Calculated properties

Crystal	Symmetry	Functional	Bulk modulus K [GPa]	experimental value
HfTaAlC	P63mc	DFT (r2SCAN)	176	-
Tl2Cu2ZrTe4	C222	r²SCAN+rVV10	33	-
Sr3Ag2Au3	Cmcm	r²SCAN+rVV10	54	-
LaRuGe	P4/nmm	DFT (r2SCAN)	73	-
AgPdO2	P2/m	DFT (r2SCAN)	135	-
VMnGa8	Pm-3m	DFT (r2SCAN)	88	-
Pd3Bi2P	Cmc2_1	DFT (r2SCAN)	104	-
Ti2AuBe2	P4/mbm	DFT (PBEsol)	152	-
La8MnIr24Ga15	Cmm2	DFT (r2SCAN)	182	-
Y2CSe	R-3m	r²SCAN+rVV10	106	-
SrPdIn2	Cmcm	r²SCAN+rVV10	56	-
Sc4TeS2	Cmcm	r²SCAN+rVV10	91	-
Y2Os	I4/mcm	DFT (r2SCAN)	87	-
Na15Ba12PtAs16	Cm	r²SCAN+rVV10	35	-
NaGdGa4	P-6m2	DFT (r2SCAN)	61	-
Ta2NbTe6	C2/m	r²SCAN+D4	37	-
GaSeCl	Pnnm	r²SCAN+rVV10	23	-
NaBa3SbO6	R-3c	DFT (r2SCAN)	90	-
Fe4CoIn2	R-3m	DFT (r2SCAN)	131	-
SnSe5	C2/m	r²SCAN+rVV10	33	-
SmMn6Ge6	P6/mmm	DFT (r2SCAN)	128	-
TiAs2	Pnnm	DFT (r2SCAN)	113	-
dimorphite (As4S3)	Pnma	r²SCAN+rVV10	12	bulk modulus 17 GPa (β, 298 K, isothermal)
Hf6IrN4	Cmcm	DFT (r2SCAN)	234	-